{"compound": "CdAg2Se4", "space_group": "No. 88", "system": "pressurized to 8 GPa", "method": "r²SCAN", "V/N [Å3/atom]": 20.5}
{"compound": "La2Mg3Ba", "space_group": "No. 123", "method": "GGA-PBEsol", "V/N [Å3/atom]": 32.6}
{"compound": "HfCd6O8", "space_group": "No. 225", "method": "HSE", "V/N [Å3/atom]": 13.8}
{"compound": "AlB7N8", "space_group": "No. 156", "system": "(0001) in-plane biaxial strain of -0.5%", "method": "PET-OMat-S (machine-learned potential)", "V/N [Å3/atom]": 6.5}